First-principles data

1. Al₄Sb₃Bi (space group Pmm2): MACE-MPA-0 (machine-learned potential) volume 30.7 Å³/atom